MACE-MPA-0 (machine-learned potential) predicts that a neutral vacant silicon site (site 2 of 4) in monoclinic CSi₄ (space group C2/m) (30-atom cell, Si-rich) has a formation energy of 0.46 eV.
PBEsol predicts that the (0 1 0) surface plane of orthorhombic Nb₃V₂N₅ (space group Amm2) (14.3 Å film) has a surface energy of 3.41 J/m2.
PBEsol gives tetragonal Pb₄Ga₂NbVO₁₂ (space group I4/mmm) (remark: doubtful: the cell and its end members may not have kept one structure) an energy of mixing from Pb2GaNbO6 and Pb2GaVO6 in the P4/mmm structure of -0.353 meV/atom.
RPBE predicts that the (1 0 0) surface plane of monoclinic Zn₆TeS₂Se₃ (space group C2) (11.9 Å film) (remark: doubtful: it includes the strain energy of another functional's geometry) has a surface energy of 0.33 J/m2.